Formula & Space group & Functional & Result \\
\hline
La$_{2}$ZnNiS$_{5}$ & Pnma & r²SCAN+rVV10 & density 4.79 g/cm³; ΔE vs. competing phases 75 meV per atom; cohesive energy (E$_{coh}$) 5.05 eV per atom \\
Cd$_{3}$Pt(OH)$_{6}$F$_{2}$ & C2/m & DFT (r2SCAN) & clamped-ion permittivity ε$_{∞}$ computed with the r2SCAN functional 2.79 \\